Task: estimate the HSE06-D3(BJ)//r²SCAN+rVV10 result for the reaction SiH3(NSi2H6) → SiH3* + NSi2H6* (dissociative adsorption) on bare monoclinic HfO2(-111) (1.31 nm² cell) (remark: not checked against measurements).
Answer: reactant Ead (negative for exothermic adsorption) -2.07 eV and reaction energy ΔEr with respect to the isolated reactants -2.55 eV

Task: estimate the rev-vdW-DF2 result for Ir(cyclo[CCH2CH2CHCHCH2CH2CH])Cp adsorbed on Ir(100) (remark: an adsorbate's ring lies on the surface, and has nearly left its metal).
Answer: nearest-neighbour distance from adsorbate Ir to surface Ir 2.66 angstrom, d_min(C–Ir), adsorbate C to surface Ir 2.06 angstrom, max. C-C bond length (adsorbate) 1.54 angstrom and d_max(Ir-C) within the adsorbate 2.23 angstrom

Task: estimate the r²SCAN result for monoclinic (P21/c) ZrO2 with Y on 12.5% and Si on 6.25% of cation sites and compensating vacancies on 3.12% of O sites (no applied stress, one SQS realization with cell contents Zr26Y4Si2O62) (remark: the monoclinic phase is strongly distorted).
Answer: one third of the trace of the static dielectric tensor at fixed strain 18.8, smallest eigenvalue of the static εr tensor at zero strain change 16.5, middle principal static relative permittivity at fixed strain 18.6 and largest eigenvalue of the static dielectric tensor at fixed strain 21.2

Task: estimate the HSE06 + one-dimensional multiphonon theory result for Fe on Hf's site in HfSiO4 (I41/amd) (net spin 6 μB at charge 0 and 5 μB at charge -1) (remark: the spin is unsure; from an extrapolated curve; near or past the s-wave limit, so it only shows fast capture; such values missed their lab check badly, and real capture can be far faster).
Answer: hole capture cross-section σp at room temperature via direct multiphonon emission, defect charge q = -1 before capture 5.3e-14 cm², hole capture cross-section σp at 150 K via direct multiphonon emission, defect charge q = -1 before capture 1.1e-13 cm², hole capture cross-section σp at 450 K via direct multiphonon emission, defect charge q = -1 before capture 3.6e-14 cm², nonradiative hole capture coefficient at room temperature, direct multiphonon emission, for a centre initially in charge state -1 3.3e-07 cm³/s and Ea(σp) near 300 K, q = -1 before capture -0.03 eV

Task: estimate the ωB97X-D3(BJ) result for the pre-reaction complex of the gas-phase oxidative addition CoCl2 + CH4 → CoH(CH3)Cl2 (quartet spin state).
Answer: scissile C–H bond distance 1.11 angstrom, Mayer bond order for the carbon–hydrogen bond that undergoes cleavage in the reaction 0.93, r_Co–C (bond formed during the reaction) 2.63 angstrom, Co–C Mayer BO (bond made in the reaction) 0.17, r_Co–H (bond formed during the reaction) 2.24 angstrom and Co–H Mayer BO (bond made in the reaction) 0.07

Task: estimate the LAK on r²SCAN geometries result for an O atom (bonded to 3 Zn at 1.82 to 1.91 Å) in amorphous Ga-Zn mixed oxide with a molar Ga-to-Zn ratio of 1:5 (quenched structure 7, no defects) (remark: such values missed their lab check; a learned potential made the glass).
Answer: C_Q (e²qQ/h) of ¹⁷O 4.19 MHz

Task: estimate the HSE06 on r²SCAN geometries result for an H atom (neighbours In at 1.79 Å (which has 4 O), In at 2.24 Å (4 O); nearest O at 2.54 and 2.77 Å) at an O vacancy holding one H (charge +1; as H on metal; the missing O was bonded to 4 In; nearest metals In at 2.0 Å, In at 2.4 Å, In at 2.4 Å, In at 2.9 Å and In at 3.4 Å) in amorphous In-Zn mixed oxide with a molar In-to-Zn ratio of 5:1 (remark: such values missed their lab check, which had only other elements; a learned potential made the glass).
Answer: quadrupolar coupling C_Q(²H) 0.064 MHz and asymmetry parameter η of the electric field gradient tensor 0.02

Task: estimate the HSE06 on r²SCAN geometries result for an O atom (bonded to 2 In and 1 Ga; 3.39 Å from the defect) at interstitial H (charge -1; as a hydroxyl; nearest metals In at 2.6 Å, In at 2.6 Å, Zn at 2.8 Å, In at 2.9 Å and Zn at 3.1 Å) in amorphous In-Ga-Zn oxide (In:Ga:Zn = 2:1:2) (remark: such values missed their lab check; a learned potential made the glass; it may ionize in a larger cell; metals trap two of the electrons, and in HSE06 such forms are almost never as stable as charge +1).
Answer: C_Q (e²qQ/h) of ¹⁷O 4.60 MHz

Task: estimate the r²SCAN result for Os_Ge in argutite (germania) (lowest-energy configuration for each charge state) (remark: the spin is unsure; not checked against measurements).
Answer: transition level ε(0/+1) measured from the VBM 0.95 eV, shift per unit pressure of the (+1/0) defect level measured from the valence band edge, ET − EV -1 meV/GPa and pressure derivative of the (+1/0) level depth below the conduction-band minimum 52 meV/GPa

Q: What does HSE06 + transition-state theory with r²SCAN prefactors give for interstitial H in a-InGaZnO4 at a reduced density of 4.75 g/cm³ (mean across samples) (remark: a learned potential made the glass; the activation energy is too high, to judge by measurements)?
A: The log10 of the defect diffusivity in cm²/s, charge +1, 100 °C is -20.5, the log10 of the defect diffusivity in cm²/s, charge +1, 200 °C is -16.6, the log10 of the defect diffusivity in cm²/s, charge +1, 300 °C is -14.0 and the log10 of the defect diffusivity in cm²/s, charge +1, 400 °C is -12.1.

Task: estimate the r²SCAN+rVV10 result for the etch step (*Ge)(*GeH)2GeH + I(g) → (*Ge)(*GeH)2Ge• + HI(g) (I• taking H) on Ge(110) with a single hydrogen atom chemisorbed on each first-layer germanium atom (1.36 nm² supercell) (remark: its k-points omit Γ, so the gap may be too wide).
Answer: E_HOMO − E_vac of the slab before reaction -4.97 eV, pre-reaction lowest unoccupied energy level of the slab with respect to vacuum -2.84 eV, vacuum-aligned highest occupied level of the product slab, free of gaseous products -4.88 eV and vacuum-referenced energy of the slab's lowest unoccupied state after reaction and desorption of any volatile product -4.07 eV

Q: What does r²SCAN ΔSCF on r²SCAN+rVV10 geometries give for a Cl atom (bonded to Ti of the surface; Cl-surface Ti 2.26 Å; one of 2 alike) of reacted GeCl4 (split into Ge (on Si) and 4 × Cl (on Ti)) on TiSi2(001) (Strukturbericht C54, clean surface) (0.64 nm⁻² coverage) (remark: not checked against measurements; the thin slab distorts; the surface is metastable, as it has a lower form; other products may be lower)?
A: The Cl 2p3/2 BE shift (after adding the work function of the surface without adsorbates, reference: Cl attached to Ge in GeCl4 vapor) is -4.84 eV, the Cl 2p3/2 BE shift, initial-state part (adsorbate-free surface WF added, reference: Cl bonded to Ge in gas-phase GeCl4) is -2.20 eV and the electronic relaxation part of the work-function-corrected chlorine 2p3/2 XPS shift vs. Cl attached to Ge in GeCl4 vapour (Φ of the adsorbate-free surface added) is -2.64 eV.

Task: estimate the harmonic transition-state theory on optB88-vdW//rev-vdW-DF2 result for cyclo[CH2CH2CH2CH2CH2CH]* ⟶ cyclo[CH2CH2CH2CH2CHCH]* + H* on Mo5Si3(110) with Si termination (remark: the same calculation in rev-vdW-DF2 missed its lab check on barriers; the barrier may be too low, as DFT didn't follow the whole path).
Answer: log10 of the forward rate constant in s⁻¹ at 200 °C 1.7, log10 of the forward rate constant in s⁻¹ at 300 °C 3.6, log10 of the forward rate constant in s⁻¹ at 400 °C 5.0 and 300 °C reverse rate constant per site at unit coverages, log10(k/s⁻¹) -0.2

Q: What does ωB97M-V//ωB97X-D3(BJ) give for the reactant complex of the gas-phase protolysis Pt(CH3)(cod)F + HF → Pt(cod)F2 + CH4 (singlet; cod: 1,5-cyclooctadiene) (remark: not checked against measurements)?
A: The 298 K enthalpy referenced to the isolated reactants is -63.2 kJ/mol.

Q: What does TASK on r²SCAN geometries give for Zn2SnO4 (P4122) with a 3.12% Ti fraction on the Zn sublattice (7.7×10²⁰ cm⁻³) (periodic supercell, dopant charge state q = 0, site next to 6 O, undoped r2SCAN cell parameters, SOC not included) (remark: not checked against measurements)?
A: The impurity scattering potential for electrons (rms matrix element times cell volume) at q = 0.63 Å⁻¹ and 1.11 eV from the conduction band edge is 17 eV Å³.

Task: estimate the r²SCAN result for Si on the W site at the (103)[010] symmetric tilt grain boundary in C11b WSi2 (interface area per antisite atom A = 1.00 nm²) (remark: not checked against measurements).
Answer: lowest segregation energy, referenced to a substitutional site in bulk WSi2 (negative values favour segregation) -1.36 eV

Task: estimate the transition-state theory on r²SCAN+rVV10 result for the reaction SnH4(g) + H* → SnH3* + H2(g) (exchange with a surface group; the molecule's Sn atom gives one of its own H atoms to the leaving group, and takes the surface's) at a surface Si atom at a step's edge on H-terminated Si(001)-(2×1) with nonrebonded SB steps (surface cell area 4.73 nm²) (remark: not checked against measurements).
Answer: log10(rate/s⁻¹) per free site from the gas at 1 Torr, 400 °C -9.1, log10(rate/s⁻¹) per free site from the gas at 1 Torr, 600 °C -5.9, log10(rate/s⁻¹) per free site from the gas at 1 Torr, 800 °C -3.8, log10(rate/s⁻¹) per free site from the gas at 1 Torr, 1000 °C -2.4 and log10[k(400 °C)/s⁻¹], starting from the adsorbed state -1.1

Q: What does rev-vdW-DF2 give for SiH2CH3 on CoSi(100) (Co/Si termination) precovered by 1,4-diisopropyl-1,4-diazabutadiene at 0.6 per nm² (1.56 nm² cell, iPr-dad: 1,4-diisopropyl-1,4-diazabutadiene)?
A: The net Bader charge of the adsorbate is 0.04 e, the work function change upon adsorption, ΔΦ is -0.07 eV and the harmonic ν_max of the adsorbate is 3014 cm-1.

Task: estimate the HSE06 on r²SCAN geometries result for an O atom (bonded to 4 In; 2.79 Å from the defect) at interstitial H (charge +1; as a hydroxyl; nearest metals In at 2.4 Å, In at 2.4 Å, In at 2.8 Å, In at 2.9 Å and In at 2.9 Å) in amorphous In-Ga oxide (In:Ga = 3:1) (remark: such values missed their lab check; a learned potential made the glass).
Answer: C_Q (e²qQ/h) of ¹⁷O -2.34 MHz

Q: What does r²SCAN+rVV10 give for the reaction F* + SiMe3* → SiMe3F (ligand's removal by a reducing agent's fragment; following SiMe3F → SiMe3* + F*; the grafted Si is bonded to three Cu of the surface) on clean Cu(111) (surface cell area 0.88 nm²)?
A: The QTAIM (Bader) charge of the reacting Si atom at the transition state is 2.52 e and the QTAIM (Bader) charge of the reacting F atom at the transition state is -0.82 e.

Task: estimate the r²SCAN + a Boltzmann size-effect model result for delafossite platinum cobaltate (J ⟂ [-12-10] within the (10-10) surface plane, single crystal, Fuchs-Sondheimer-type diffuse surfaces with p = 0) (remark: not checked against measurements; its bulk resistivity comes from a calculation that missed its lab check).
Answer: resistivity at 295 K for a film thickness of 5 nm 34600 uOhm cm, resistivity at 295 K for a film thickness of 10 nm 22600 uOhm cm and resistivity at 295 K for a film thickness of 20 nm 15600 uOhm cm

Q: What does transition-state theory on rev-vdW-DF2//r²SCAN+rVV10 give for the reaction N-H* + GaMe3 → N-GaMe2* + CH4 (first ligand exchange) on α-cristobalite SiO2(101) with a surface NH2 density of 4.9 nm⁻² (1.63 nm² surface cell) (remark: r2SCAN+rVV10 missed its lab check on barriers; the surface is metastable, as it has a lower form)?
A: The log10(r/s⁻¹) per free site from the gas at 1 Torr and 100 °C is -4.0, the log10(r/s⁻¹) per free site from the gas at 1 Torr and 200 °C is -3.2, the log10(r/s⁻¹) per free site from the gas at 1 Torr and 300 °C is -2.6, the log10(r/s⁻¹) per free site from the gas at 1 Torr and 400 °C is -2.1, the base-10 log of the elementary-step rate constant, in s⁻¹, from the adsorbed initial state at 100 °C is -3.9 and the base-10 log of the elementary-step rate constant, in s⁻¹, from the adsorbed initial state at 200 °C is -0.4.

Task: estimate the optB88-vdW//rev-vdW-DF2 result for the reaction Ni(iPr-amd)2* → Ni(iPr-amd)* + iPr-amd* on Al-terminated NiAl(100) (iPr-amd: N,N'-diisopropylacetamidinate) (remark: the same calculation in rev-vdW-DF2 missed its lab check; the path may rise further; only an estimate, as no saddle converged).
Answer: ETS − E(gas-phase reactant) -1.02 eV

Q: What does binary-encounter-Bethe (BEB) theory on G0W0 levels//ωB97X-D3(BJ) give for gaseous BI (name: boron monoiodide) (remark: this method missed its lab check)?
A: The maximum total EI cross section is 7.51 Å².

Task: estimate the rev-vdW-DF2 result for PO on Rh(100).
Answer: net Bader charge of the adsorbate -0.07 e, work function change upon adsorption at one adsorbate per 1.16 nm² 0.65 eV and harmonic ν_max of the adsorbate 1160 cm-1

Task: estimate the HSE result for the (In_Ga + Vac_O) complex in monoclinic gallium(III) oxide (charge +1, spin 1/2, on the Ga site with 4 O at a mean 1.84 Å and the O site with 3 Ga at a mean 1.91 Å, about Cs symmetry, nucleus: Ga with 5 O at 1.90 to 2.03 Å, 3.31 Å from the atom with the most spin, mean of 2 alike) (remark: this charge is never the stable one; the isotropic part lacks core polarization).
Answer: ⁶⁹Ga isotropic hyperfine coupling 48.4 MHz and ⁶⁹Ga anisotropic hyperfine parameter b (A∥ = a + 2b) 7.92 MHz

Task: estimate the optB88-vdW//rev-vdW-DF2 result for SiH2I2* → SiHI2* + H* on the Si-terminated Mo3Si(110) surface with 3.7 PF3/nm² preadsorbed (1.35 nm² surface supercell) (remark: the same calculation in rev-vdW-DF2 missed its lab check on clean surfaces' barriers; the layer rearranges into a higher form than its reference, and a lower one may exist; the saddle is mainly another motion than the bond's breaking).
Answer: activation barrier relative to the adsorbed reactant 0.01 eV, ETS − E(gas-phase reactant) -0.96 eV and ΔETS relative to the clean surface (gas-phase reference for both) 0.69 eV

Task: estimate the HSE result for interstitial O atom in the vicinity of the a-HfO2/a-InGaZnO4 interface (depth 0.7 Å in a-InGaZnO4 from interface 2, q = +1: 1 Hf, 1 In and 1 O neighbours, q = -2: 2 Hf and 1 In neighbours) (remark: one site in one model).
Answer: net spin magnetic moment in charge state +1 1 μB, distance from the O atom to its nearest bonded neighbour, O, charge state +1 1.291 angstrom, IAO partial charge on O (charge state +1) -0.19 e and largest Hirshfeld-projected spin on any one atom, an O atom, charge state +1 0.46 μB

Q: What does r²SCAN give for cubic zirconium nitride (Fm-3m, no. 225) (compressed along the [110] axis, cell otherwise free to relax) (remark: past the first instability in r2SCAN)?
A: The compressive Cauchy stress at a compressive strain of 30% is 158.2 GPa.

Q: What does r²SCAN on HSE06 geometries give for the (Hf_Al + Vac_Al) complex in aluminum nitride (charge 0, spin 1, about Cs symmetry, nucleus: Al with 4 N at 1.87 to 1.89 Å, 1.87 Å from the atom with the most spin, mean of 2 alike, the lower in isotropic coupling's size of 2 such) (remark: the sign means little, as η is near 1)?
A: The ²⁷Al nuclear quadrupole coupling constant (NQCC) is -2.99 MHz.

Q: What does RPBE at r²SCAN's lattice give for P on Ga's site in zinc-blende GaP (F-43m) (charge 0, C3v symmetry, local vibrational mode: the 2nd highest of 3, mostly of atoms other than the defect's P, 2-fold degenerate, in a phonon gap) (remark: its lab check passed, but had no case like this)?
A: The ω_harm (64-site cell, 1 k-point) is 309 cm-1.

Task: estimate the r²SCAN on HSE06 geometries result for Zn_Y in C-type yttria (charge 0, spin 1/2, on the Y site with 6 O at a mean 2.28 Å, about C1 symmetry, nucleus: O with 1 Zn at 2.21 Å and 3 Y at 2.29 to 2.33 Å, 2.95 Å from the atom with the most spin) (remark: a lower, rearranged state exists; in a test radical the isotropic part was over 25% off the all-electron value).
Answer: isotropic ¹⁷O hyperfine constant A_iso -8.50 MHz and ¹⁷O dipolar hyperfine coupling T (A∥ = a_iso + 2T) -9.84 MHz